Simulation summary

A (0001)-oriented surface of KBi₂Te₄ (space group R3̄m) was studied in r2SCAN, where its E_vac − EF equals 5.77 eV.
Within PBE, a (001)-oriented surface of CsBa₃Si₄ (space group P2₁/m) is found to have an E_vac − EF of 1.47 eV.
Within r2SCAN+rVV10, a (001)-oriented surface of MoSi2-type Ti₂Pd (space group I4/mmm) is found to have an E_vac − EF of 4.24 eV.
The (001) surface of DyRuSi (space group P4/nmm) was studied in r2SCAN, where its E_vac − EF equals 2.64 eV.
A (112̄2)-oriented surface of Zr₅CuSn₃ (space group P6₃/mcm) was studied in r2SCAN, where its E_vac − EF equals 3.85 eV.
A (011)-oriented surface of VAs (vanadium monoarsenide) (space group Cmcm) was studied in r2SCAN, where its E_vac − EF equals 4.58 eV.
A (010)-oriented surface of LiMgPd (space group Cmmm) (another termination) was studied in r2SCAN, where its E_vac − EF equals 3.76 eV.
The (112) surface of ThCu2Si2 (space group I4/mmm) was studied in r2SCAN, where its E_vac − EF equals 4.32 eV.
Within PBE, the (10-11) surface of KPt2 (space group P6/mmm) is found to have an E_vac − EF of 4.21 eV.
The (10-10) surface of CePa2 (space group P6/mmm) was studied in PBE, where its E_vac − EF equals 3.53 eV.
A (100)-oriented surface of YNi₄In (space group F4̄3m) (spin polarization neglected) was studied in r2SCAN+rVV10, where its E_vac − EF equals 3.24 eV.
Within r2SCAN, a (112)-oriented surface of Ru₂ZrSb (space group I4/mmm) is found to have an E_vac − EF of 3.89 eV.